crystal & symmetry & case & functional & remark & result \\
\hline
IrCaO3 & P6_322 & Sb incorporated on the Ir sublattice, 1 of 6 replaced & LDA & - & DOS near EF (about ±0.4 eV) 0.375 states/eV per atom \\
LaTa2Fe3 & P4/mmm & (110) surface, 10.7 Å film & PBEsol & - & DOS near EF (about ±0.2 eV) 1.126 states/eV per atom; spin polarisation of the electronic states near the Fermi level -34.46 %; largest atomic spin magnetic moment 1.117 μ_B \\
HgLi2Br4 & P-42m & neutral Br vacancy, 28-atom supercell & TPSSh & - & theoretical largest spacing between adjacent energy levels near the Fermi level 1.846 eV; theoretical highest occupied to lowest unoccupied eigenvalue gap 0.898 eV; net spin magnetic moment per cell 1 μ_B; largest atomic spin magnetic moment 0.337 μ_B \\
Hf3S5Te & P31m & neutral S vacancy (site 1 of 2), pure-element reservoirs, 27-atom supercell & rVV10 & - & formation energy E_f 4.01 eV \\
ordered Ga0.2Al0.8N(110) slab & I4/m & 4.6-Å-thick slab & LDA & doubtful: it includes the strain energy of another functional's geometry & E_surf 2.78 J/m2 \\
Fe2K2Rb4O5 & Cm & Ba incorporated on the K sublattice, 1 of 4 replaced & HSE06 & doubtful: it includes the strain energy of another functional's geometry & energy of substitution -0.04 eV \\
Cs2GeBrCl4I & I4mm & - & r2SCAN & - & electron effective mass m* 0.51 m₀ \\
Ni2Nb(110) slab & Cmcm & 7.7-Å-thick slab & r2SCAN & - & DOS near EF (about ±0.2 eV) 0.545 states/eV per atom \\
Rh2B(001) slab & Pnnm & 9.4-Å-thick slab & PET-MAD-S 1.6 (machine-learned potential) & - & E_surf 2.67 J/m2 \\
SiO2 & Ama2 & S incorporated on the O sublattice (site 1 of 3), 1 of 32 replaced & MACE-MPA-0 (machine-learned potential) & - & energy of substitution 4.04 eV \\
GaMo2C & - & (10-10) slab, thickness ≈ 8 Å, Sn substituted for the outermost Ga & PBEsol & - & DOS near EF (about ±0.2 eV) 0.679 states/eV per atom \\
VAs4 & C2/c & - & HSE06 & - & theoretical VBM–CBM gap 0.00 eV \\
Sn3SrBa4O12 & Im-3m & neutral H interstitial, 40-atom supercell & LDA & - & DOS near EF (about ±0.4 eV) 0.705 states/eV per atom \\
ordered Sn0.25Ge0.625Si0.125 & P3m1 & Sb incorporated on the Sn sublattice (next to 4 Ge), with 12.5% antimony & r2SCAN & - & theoretical highest occupied to lowest unoccupied eigenvalue gap 0.000 eV \\
Pt4Ti3Si4 & C2/m & neutral Pt-on-Ti antisite (13-fold site), pure-element reservoirs, 33-atom supercell & HSE06 & doubtful: it includes the strain energy of another functional's geometry & formation energy E_f 1.67 eV \\
HCuTlSeO5 & P2_1/m & Sn incorporated on the Tl sublattice, 1 of 4 replaced & rVV10 & not the ground state & theoretical largest spacing between adjacent energy levels near the Fermi level 0.366 eV; theoretical highest occupied to lowest unoccupied eigenvalue gap 0.000 eV \\
MnS2O6F2 & P-3 & two-dimensional (2D) nanosheet, 2 monolayers & HSE06+D3(BJ) & - & magnetic moment 0.45 Bohr magnetons per atom \\
ordered Mg0.125Cd0.875S & P3m1 & Hg incorporated on the Cd sublattice (site 2 of 3), 1 of 14 replaced & PBEsol+D3(BJ) & doubtful: it includes the strain energy of another functional's geometry & energy of substitution 0.83 eV \\
InSbSTe2 & Pm & sheet, 2 layers & HSE06+D3 & - & theoretical VBM–CBM gap 0.44 eV \\
Au3Cu & I4/mmm & (100) surface, 4.0 Å film & HSE06 & - & vacuum work function 5.04 eV \\
CsLiZrF6 & P312 & - & BEEF-vdW & - & electron effective mass m* 0.67 m₀ \\
Ta2Tl3RbS2Br10 & Pmm2 & - & PET-MAD-S 1.6 (machine-learned potential) & - & maximum zone-centre vibrational frequency of the computational cell 475.7 cm^-1 \\
CeC3O6H3 & R3m & neutral H vacancy, 26-atom supercell & HSE06 & - & net spin magnetic moment per cell 1 μ_B; largest atomic spin magnetic moment 0.947 μ_B \\
ordered Sr3Si0.5Ge0.5N3 & R3 & - & MACE-MPA-0 (machine-learned potential) & - & isotropic shear modulus μ (Hill approximation) 37.46 GPa; Young's modulus (Voigt–Reuss–Hill average) 92.68 GPa; maximum zone-centre vibrational frequency of the computational cell 649.1 cm^-1; enthalpy of mixing ΔH_mix from the R-3 end members Sr3GeN3 and Sr3SiN3 -7.978 meV atom⁻¹; ν_VRH 0.237; polycrystalline longitudinal sound velocity 4.913 km/s \\